{"formula": "orthorhombic GaCrSe₃", "sg": "Cmc2₁", "xc": "r2SCAN+rVV10", "calculated bandgap in the monolayer limit [eV]": 1.24, "calculated lowest single-layer direct bandgap [eV]": 1.41}